First-principles data

Al$_3$Pt (No. 10) / LAK / average DOS within approximately ±0.2 eV of the Fermi level 0.261 states/eV per atom / average Fermi velocity 6.982 10⁵ m/s
Cu2OS (R-3m) / PBE / average DOS within approximately ±0.2 eV of the Fermi level 0.533 states/eV per atom / average Fermi velocity 4.723 10⁵ m/s
hcp Zn (No. 194), at 2 GPa / PBE+D3(BJ) / average DOS within approximately ±0.2 eV of the Fermi level 0.177 states/eV per atom / average Fermi velocity 14.53 10⁵ m/s
NiPd (No. 166), +1% equibiaxial strain in (0001) / WC / average DOS within approximately ±0.2 eV of the Fermi level 1.578 states/eV per atom / average Fermi velocity 2.884 10⁵ m/s / spin polarisation near the Fermi level -79.21 % / maximum atom-resolved spin moment 0.820 Bohr magnetons / energy relative to the unstrained structure 3.161 meV/atom / mean in-plane normal stress in the tension-positive convention 4.185 GPa
CuInF$_2$Cl$_2$ (No. 99) / r²SCAN+rVV10 / average DOS within approximately ±0.2 eV of the Fermi level 0.201 states/eV per atom
MoTiN$_2$ (No. 187) / r2SCAN / average DOS within approximately ±0.2 eV of the Fermi level 0.555 states/eV per atom / average Fermi velocity 2.434 10⁵ m/s
CoFe (No. 166) / TPSS / average DOS within approximately ±0.2 eV of the Fermi level 0.962 states/eV per atom / average Fermi velocity 3.115 10⁵ m/s / spin polarisation near the Fermi level -51.07 % / maximum atom-resolved spin moment 2.446 Bohr magnetons [observed: Fe0.5Co0.5 (B2, Pm-3m): ordered moment = 3 μB (for Fe, ordered alloy, approximate value, polarised neutron diffraction)]
Al4AsSb3 (Cmmm), at 6 GPa / LDA / average DOS within approximately ±0.2 eV of the Fermi level 0.424 states/eV per atom
TiVCN (R3m) / LDA / average DOS within approximately ±0.2 eV of the Fermi level 0.396 states/eV per atom / average Fermi velocity 4.550 10⁵ m/s
Co$_2$Rh (No. 164), +2% equibiaxial strain in (0001) / r2SCAN / average DOS within approximately ±0.2 eV of the Fermi level 1.053 states/eV per atom / spin polarisation near the Fermi level -31.34 % / maximum atom-resolved spin moment 2.055 Bohr magnetons
AlHf$_4$GeC$_2$ (No. 187) / SCAN / average DOS within approximately ±0.2 eV of the Fermi level 0.342 states/eV per atom
InAgLi$_2$ (No. 216) / PBE / average DOS within approximately ±0.2 eV of the Fermi level 0.327 states/eV per atom / average Fermi velocity 10.23 10⁵ m/s / directionally averaged bare plasma frequency 7.274 eV / product of resistivity and electron mean free path, averaged over directions 9.892 10⁻¹⁶ Ω m²
Ni2GeSi (Pmm2), +0.8% uniaxial strain along [100] / PBE / average DOS within approximately ±0.2 eV of the Fermi level 0.321 states/eV per atom / average Fermi velocity 5.705 10⁵ m/s / energy relative to the unstrained structure 0.103 meV/atom / uniaxial tensile stress (negative in compression) 0.343 GPa
NiLa$_2$SiS$_6$ (No. 123) / PBE / average DOS within approximately ±0.2 eV of the Fermi level 0.325 states/eV per atom
IrNb (No. 51) / r2SCAN / average DOS within approximately ±0.2 eV of the Fermi level 0.917 states/eV per atom / average Fermi velocity 4.271 10⁵ m/s
C15 Mo$_2$Hf, +1% uniaxial deformation along [110] / revPBE / average DOS within approximately ±0.2 eV of the Fermi level 0.529 states/eV per atom